Compound  Symmetry  Method  Remark  ΔE_mix vs. C2/m Ba4PI5 and C2/m Ba4PBr5 [meV atom⁻¹]
Ba4PIBr4  Cm  LDA  doubtful: it includes the strain energy of another functional's geometry  4.044